Simulation summary

Meep, on r2SCAN gives CsCl-type ScCd a WGP extinction ratio at 365 nm of 20.1 dB and a wire-grid transmission for the passed polarisation at 365 nm of 65 %.

r²SCAN predicts that orthorhombic HfIr$_2$ [Cmmm, #65] has a ΔE$_f$ of -0.9 eV per atom.

PBEsol predicts that tetragonal Ti$_2$CrB$_2$ [P4/mbm, #127] has a bulk modulus K of 234 GPa.

Boltzmann equation in r2SCAN, with Bi's mass set to 52.2 gives tetragonal GdBiTe [P4/nmm, #129] (temperature: 300, grain: 50, mass of: Bi, mass: 52.2) (remark: without scattering by electrons or spins; metallic, and in good metals electrons carry most of the heat; the lattice part leaves out scattering by electrons, so may be too high) a κ$_l$,b (300 K, BTE, r2SCAN, mass substitution on one element) of 8.38 W/m·K, a κ$_{ph}$ ∥ c (300 K, phonon BTE, DFT-r2SCAN, modified mass for one element) of 1.85 W/m·K and a mean LTC at 300 K and 50 nm grain size from BTE calculations with the r2SCAN meta-GGA after changing one element's atomic mass of 4.66 W/m·K.